{"formula": "orthorhombic Zr-Ti-In compound Zr3TiIn", "sg": "Cmcm", "xc": "r²SCAN", "electron occupation of the 4d subshell per zirconium atom": 3.1, "occupied Zr 4d band center relative to the Fermi level [eV]": -1.37, "electron occupation of the 3d subshell per titanium atom": 2.8, "occupied Ti 3d band center relative to the Fermi level [eV]": -1.13, "electron occupation of the 5s subshell per indium atom": 1.1, "occupied In 5s band center relative to the Fermi level [eV]": -5.93}
{"formula": "orthorhombic Ni4GaP (nickel gallium phosphide)", "sg": "Pmc21", "xc": "r²SCAN", "electron occupation of the 3p subshell per phosphorus atom": 3.8, "occupied P 3p band center relative to the Fermi level [eV]": -5.92}
{"formula": "Ba3Mo2O9", "sg": "R-3c", "xc": "r²SCAN", "electron occupation of the 5p subshell per barium atom": 5.9, "Ba 5p-band center vs. VBM (occupied states) [eV]": -10.65, "electron occupation of the 4d subshell per molybdenum atom": 3.4, "Mo 4d-band center vs. VBM (occupied states) [eV]": -4.15, "electron occupation of the 2p subshell per oxygen atom": 5.0, "O 2p-band center vs. VBM (occupied states) [eV]": -2.17}
{"formula": "orthorhombic La3Fe2Ge7 (lanthanum iron germanide)", "sg": "Cmmm", "xc": "r²SCAN", "electron occupation of the 4s subshell per germanium atom": 1.4, "occupied Ge 4s band center relative to the Fermi level [eV]": -8.47, "electron occupation of the 4p subshell per germanium atom": 2.7, "occupied Ge 4p band center relative to the Fermi level [eV]": -2.82}